Calculated properties

At the r2SCAN meta-GGA level, the MoW4Nb3 (110) surface (P4mm) (6.7 Å thick) shows an average nearest-neighbor distance of 2.713 angstrom, a geometric slab thickness excluding atomic radii of 4.654 angstrom and a separation of the closest pair of atoms of 2.646 angstrom.
According to HSE06 hybrid DFT, Mg8SbAs3N2 (Amm2) (remark: doubtful: it includes the strain energy of another functional's geometry) has a ΔE_f of -0.61 eV atom⁻¹.
At the r2SCAN meta-GGA level, P replacing O (PO) in normal spinel magnesium aluminate (1-in-32 replacement) shows a M_tot per cell of 1 μ_B and a max. atomic spin moment m_s of 0.423 μ_B.
According to vdW-DF3-opt1, the (10-10) surface of Nb (P63/mmc) (9.4 Å film) (remark: doubtful: it includes the strain energy of another functional's geometry) has a specific surface energy of 2.33 J m-2. Measurements on Nb (Im-3m) find a mean surface energy of 2.1 J/m² (high temperature, near melting point).